Simulation summary

r2SCAN+U predicts that Mn4O8H3 (space group #8) has a crystallographic density D_x of 4.48 g/cm3 and a formation energy ΔE_cp relative to the most competing phases of 25 meV/atom. r2SCAN+rVV10 gives the (10-13) Tl2S surface (space group #164) (remark: perhaps lowered by a distortion) a surface formation energy of 0.26 J/m^2. DFT-r2SCAN predicts that Fe4BaO7 (space group #59) has a crystallographic density D_x of 4.98 g/cm3, a formation energy ΔE_cp relative to the most competing phases of 43 meV/atom and a cohesive energy E_c of 5.32 eV per atom. DFT-r2SCAN predicts that Ti5Zr3Fe3Li4Na9O27 (space group #1) (remark: the magnetic order is undecided) has a total magnetic moment per atom of 0.10 Bohr magnetons per atom. r2SCAN+rVV10 gives K2P7I11 (space group #1) a G of 4 GPa and a Young's modulus (Y) of 9 GPa. DFT-HSE06 predicts that K3NaSeSCO3 (space group #157) has a theoretical E_g of 2.89 eV. DFT-r2SCAN predicts that Li2SiO3 (space group C2/m) has a theoretical direct gap E_g^dir of 8.15 eV. r2SCAN+U predicts that YCo(BO3)2 (space group P2/c) has a total magnetic moment per atom of 0.00 Bohr magnetons per atom. DFT-r2SCAN predicts that IrAlSr2S5 (space group #13) has a volume per atom of 24.0 Å³/atom. r2SCAN+rVV10 predicts that Au2WSiTe5 (space group P-1) has a volume per atom of 28.1 Å³/atom. r2SCAN+rVV10 gives ZrNSe (space group P21/m) a K_0 of 43 GPa. DFT-r2SCAN predicts that Cu3MgAl2O6 (space group C2/m) has a G of 72 GPa and a Young's modulus (Y) of 189 GPa.